Computed values

ScIn<sub>2</sub>AlO<sub>6</sub> (C2/m, #12), Mn<sub>Sc</sub>, 1 in every 4 substituted; PBEsol; net spin moment of the cell 4 μB; largest spin moment on one atom 3.317 μB
Sr3GeO5 (P-43m), Bi substituting for Ge, 1 in 4; mBJ; net spin moment of the cell 1 μB; largest spin moment on one atom 0.213 μB
boron trioxide-I, F<sub>i</sub><sup>0</sup>, 45-atom simulation cell; r2SCAN; net spin moment of the cell 1 μB; largest spin moment on one atom 0.509 μB
Ba<sub>2</sub>ZrTiO<sub>6</sub> (Fm-3m, #225), Ti<sub>i</sub><sup>0</sup>, 30-atom simulation cell; r2SCAN (remark: doubtful: the moment doesn't fit the electron count, so bands are partly filled on this k-mesh); net spin moment of the cell 1.588 μB; largest spin moment on one atom 0.403 μB
UPS (P4/nmm, #129), As<sub>S</sub>, 1 in every 8 substituted; HSE06; net spin moment of the cell 16.31 μB; largest spin moment on one atom 2.043 μB
K2NiF4-type C2S, Sb<sub>Si</sub>, 1 in every 5 substituted; AM05; net spin moment of the cell 0.969 μB; largest spin moment on one atom 0.288 μB
M'-type gadolinium tantalate, Mo<sub>Ta</sub>, 12.5% Mo doping; OFR2; net spin moment of the cell 57 μB; largest spin moment on one atom 6.654 μB
Sr<sub>3</sub>Cu<sub>2</sub>Zn<sub>2</sub>Sb<sub>4</sub> (P-3m1, #164), Ga<sub>Zn</sub>, 1 in every 6 substituted; HSE06 (remark: doubtful); net spin moment of the cell 0.499 μB; largest spin moment on one atom 0.047 μB
TiS<sub>2</sub> (titanium(IV) sulfide) (I4<sub>1</sub>/amd, #141), Ru<sub>Ti</sub>, 1 in every 8 substituted; PBEsol+SOC (remark: doubtful: the moment doesn't fit the electron count, so bands are partly filled on this k-mesh); net spin moment of the cell 1.086 μB; largest spin moment on one atom 0.565 μB; largest orbital moment on one atom, in size 0.050 μB
AlAs (aluminum arsenide), Fe<sub>Al</sub>, 1 in every 27 substituted; PBEsol; net spin moment of the cell 4.998 μB; largest spin moment on one atom 3.268 μB
Li2Ti6O13 (C2/m), In substituting for Ti (site 2 of 3), 1 in 12; PBEsol (remark: doubtful: the cell isn't fully relaxed); net spin moment of the cell 1 μB; largest spin moment on one atom 0.451 μB
ordered Mg<sub>0.625</sub>Cd<sub>0.375</sub>S (P-4, #81), Cu<sub>Cd</sub> (site 1 of 2), 1 in every 6 substituted; AK13; net spin moment of the cell 0.996 μB; largest spin moment on one atom 0.493 μB
CdHgZnS3 (Pmm2), Au substituting for Zn (site 2 of 2), 1 in 4; AM05 (remark: doubtful); net spin moment of the cell 0.000 μB; largest spin moment on one atom 0.000 μB
kesterite Ag<sub>2</sub>ZnGeSe<sub>4</sub>, As<sub>Se</sub>, 1 in every 16 substituted; r2SCAN+rVV10; net spin moment of the cell 1 μB; largest spin moment on one atom 0.275 μB
MnBiSe<sub>2</sub>I (C2/m, #12), Si<sub>Bi</sub>, 16.7% Si doping; r2SCAN+rVV10 (remark: not the ground state); net spin moment of the cell 29 μB; largest spin moment on one atom 4.580 μB
RbKCaH<sub>4</sub> (I4mm, #107), V<sub>H</sub><sup>0</sup> (site 3 of 3), 35-atom simulation cell; r2SCAN; net spin moment of the cell 1 μB; largest spin moment on one atom 0.052 μB
KB2SbO6 (R-3), Ti substituting for Sb, 1 in 4; rMS-RPBEl; net spin moment of the cell 0.999 μB; largest spin moment on one atom 0.110 μB
SrGeSe<sub>3</sub> (C2/m, #12), V<sub>Sr</sub><sup>0</sup>, 30-atom simulation cell; LDA (remark: doubtful); net spin moment of the cell 0.310 μB; largest spin moment on one atom 0.050 μB
In<sub>2</sub>Ga<sub>2</sub>AsSb<sub>3</sub> (Pm, #6), As<sub>i</sub><sup>0</sup>, 32-atom simulation cell; MS1; net spin moment of the cell 0.999 μB; largest spin moment on one atom 0.146 μB
Hf2SSe3 (P3m1), neutral S vacancy, 24-atom cell; PBEsol (remark: doubtful: the moment doesn't fit the electron count, so bands are partly filled on this k-mesh); net spin moment of the cell 1.707 μB; largest spin moment on one atom 0.509 μB
ZnIn3AsSe4 (P1), Ge substituting for In (site 2 of 3), 1 in 12; r2SCAN (remark: doubtful: the moment doesn't fit the electron count, so bands are partly filled on this k-mesh); net spin moment of the cell 0.889 μB; largest spin moment on one atom 0.143 μB
ordered InAs<sub>0.8</sub>Sb<sub>0.2</sub> (Cm, #8), V<sub>In</sub><sup>0</sup> (next to 4 As), 30-atom simulation cell; OFR2 (remark: doubtful: the moment doesn't fit the electron count, so bands are partly filled on this k-mesh); net spin moment of the cell 0.511 μB; largest spin moment on one atom 0.079 μB
Ga<sub>2</sub>AlAs<sub>2</sub>Sb (Pm, #6), V<sub>As</sub><sup>0</sup> (site 4 of 4), 24-atom simulation cell; AM05 (remark: doubtful); net spin moment of the cell 0.000 μB; largest spin moment on one atom 0.000 μB
KAs4O6Br (P6/mmm), Sn substituting for As, 1 in 12; SCAN; net spin moment of the cell 1 μB; largest spin moment on one atom 0.339 μB